r2SCAN predicts that orthorhombic Ga2MoTi3 [Cmmm] has a formation energy of -0.49 eV/atom.
r2SCAN predicts that Rh2ZrGa [I4/mmm] has a volume of 15.5 Å³/atom.
r2SCAN predicts that pyrite-type palladium pernitride(110) surface has a surface energy of 0.36 J/m2.
r2SCAN predicts that orthorhombic MgBaH4 [Cmcm] (remark: the crystal is unstable) has an energy to give off H2 of 0.91 eV per molecule.
r2SCAN predicts that orthorhombic Au5Pd6Ge [Immm] has a shear modulus of 40 GPa and a Young's modulus of 110 GPa.
the RPA on the bulk modulus (on PBEsol's orbitals) gives monoclinic PtLa2Na2O6 [C2] a bulk modulus by the RPA of 118.1 GPa.
optB86b-vdW predicts that orthorhombic CuSbSe [Pmn21] has a magnetic moment of 0.00 μB/atom.
r2SCAN gives tetragonal CaB2C2(001) surface [I4/mcm] a surface energy of 1.39 J/m2.